{"formula": "m-HfO2", "case": "Ba-Cu pair (Ba_Hf–Cu_i), spin-1/2 center with charge 0 and roughly C1 symmetry", "xc": "PBEsol on HSE06 geometries", "net spin on all the Ba atoms [electrons]": 0.00, "net spin on all the Cu atoms [electrons]": 0.50, "net spin on all the Hf atoms [electrons]": 0.00, "net spin on all the O atoms [electrons]": 0.50}